Calculated properties

- amorphous Al2O3 on amorphous InGaZnO4, added Sn atom (bonded to 5 O at 1.96 to 2.13 Å; 0.5 Å into the amorphous InGaZnO4 from the interface) at Sn on Ga's site with added H (charge +2; 1.1 Å into the amorphous InGaZnO4 from the interface) in a stack: HSE06 (remark: one small model of the interface; includes a wider rearrangement of the stack) intrinsic-atomic-orbital (IAO) charge of Sn (ground state) 1.77 e
- 2H-tungsten(IV) selenide, Re_W–V_Se pair, polytype 2H, measured unit-cell dimensions, charge q = -1: r2SCAN Bader charge of Se (mean over 2 atoms 2.5 Å from the defect's centre) -0.49 e, Bader charge of W (mean over 2 atoms 2.5 Å from the defect's centre) 0.95 e, Bader charge of Se (one atom 2.7 Å from the defect's centre) -0.50 e, Bader charge of Se (mean over 2 atoms 3.4 Å from the defect's centre) -0.60 e, Bader charge of W (mean over 2 atoms 3.5 Å from the defect's centre) 1.11 e, Bader charge of Se (mean over 2 atoms 3.5 Å from the defect's centre) -0.47 e